crystal; case; method; remark; infrared intensity I_⊥ (per cell, field perpendicular to the surface plane) [km/mol]
Q³ α-cristobalite SiO2(101) surface (4.9 SiOH nm⁻²); "band of the bend of CH bonded to two C and Ru (mixed with the C-C stretch of CH bonded to two C and Ru; the 4th highest in wavenumber of 5 such; one mode per cell) at the reacting site before the step O-Ru(C5H5)* + H2O → O-Ru(OH)* + CpH (earlier: RuCp2 binds at O-H and loses Cp as CpH), simulation cell of 1.6 nm²"; r2SCAN+rVV10; not checked against measurements; 0.0